Formula, Space group, Case, Functional, Result
orthorhombic Ge3Si2C, Imm2, "uniaxial strain ∥ [001]: +3%, transverse dimensions constant", DFT (LDA), mean distance to the nearest neighbour 2.088 Å; shortest distance from C to its first shell of neighbours 1.888 Å; longest distance from C to its first shell of neighbours 1.888 Å
tetragonal ordered PbTe0.5S0.5, P4/mmm, in the In2TeS lattice, DFT-PBEsol, mean distance to the nearest neighbour 2.945 Å; mean distance from the Pb site to its 6 nearest neighbours 2.954 Å
orthorhombic NiFeB2, Pmn21, "+2% biaxial strain parallel to (001), zero out-of-plane strain", DFT (LDA), mean distance to the nearest neighbour 1.961 Å; shortest distance from B to its first shell of neighbours 1.864 Å; longest distance from B to its first shell of neighbours 2.204 Å
monoclinic Zn2As2O7, C2/m, in the Zn2V2O7 lattice, DFT-PBE, mean distance to the nearest neighbour 1.772 Å; mean distance from the As site to its 4 nearest neighbours 1.729 Å
zinc-blende MnN, F-43m, "+2% biaxial strain in the (110) plane, other dimensions held", DFT-PBEsol, mean distance to the nearest neighbour 1.843 Å; shortest distance from N to its first shell of neighbours 1.843 Å; longest distance from N to its first shell of neighbours 1.849 Å
rhombohedral ScLaO3, R-3c, in the LaLuO3 lattice, DFT (r2SCAN), mean distance to the nearest neighbour 2.224 Å; mean distance from the Sc site to its 6 nearest neighbours 2.178 Å
trigonal PbSi5Ge6, P3m1, "uniaxial strain ∥ [0001]: +2%, transverse dimensions constant", DFT-PBE, mean distance to the nearest neighbour 2.476 Å; shortest distance from Ge to its first shell of neighbours 2.430 Å; longest distance from Ge to its first shell of neighbours 2.850 Å
AgBiCl4, -, "sheet, on the lattice of NaBiCl4", DFT-PBEsol, mean distance to the nearest neighbour 2.698 Å; height between the outermost atoms 3.162 Å; mean distance from the Ag site to its 6 nearest neighbours 2.793 Å
orthorhombic Sn2Fe, Fmmm, "uniaxial strain ∥ [001]: +2%, transverse dimensions constant", DFT-PBE, mean distance to the nearest neighbour 2.778 Å; shortest distance from Sn to its first shell of neighbours 2.807 Å; longest distance from Sn to its first shell of neighbours 3.480 Å
orthorhombic NiPdPtFe, Pmmm, "+2.4% biaxial strain parallel to (100), zero out-of-plane strain", DFT-PBEsol, mean distance to the nearest neighbour 2.652 Å; shortest distance from Pd to its first shell of neighbours 2.652 Å; longest distance from Pd to its first shell of neighbours 2.750 Å
trigonal Pb2TiS6, P-3m1, "+1.5% biaxial strain parallel to (0001), zero out-of-plane strain", PBE+D3(BJ), mean distance to the nearest neighbour 2.616 Å; shortest distance from Pb to its first shell of neighbours 2.673 Å; longest distance from Pb to its first shell of neighbours 2.677 Å
orthorhombic ordered Hf0.5Zr0.5O2, Pban, "+2% biaxial strain parallel to (100), zero out-of-plane strain", DFT-PBE, mean distance to the nearest neighbour 2.076 Å; shortest distance from Zr to its first shell of neighbours 2.081 Å; longest distance from Zr to its first shell of neighbours 2.081 Å
stannite SnZnCu2Se4, -, "uniaxial strain ∥ [001]: -3%, transverse dimensions constant", DFT-PBEsol, mean distance to the nearest neighbour 2.397 Å; shortest distance from Se to its first shell of neighbours 2.363 Å; longest distance from Se to its first shell of neighbours 2.570 Å
cubic AlCr4CuTe8, F-43m, "uniaxial strain ∥ [110]: +2.4%, transverse dimensions constant", DFT-PBE, mean distance to the nearest neighbour 2.686 Å; shortest distance from Cu to its first shell of neighbours 2.655 Å; longest distance from Cu to its first shell of neighbours 2.655 Å
Ru3NiCuAl3, Amm2, "+1% biaxial strain in the (001) plane, other dimensions held", DFT-PBE, mean distance to the nearest neighbour 2.564 Å; shortest distance from Ru to its first shell of neighbours 2.575 Å; longest distance from Ru to its first shell of neighbours 3.048 Å
rutile TiO2, P42/mnm, in the NbO2 lattice, DFT-PBEsol, mean distance to the nearest neighbour 1.947 Å; mean distance from the Ti site to its 6 nearest neighbours 2.022 Å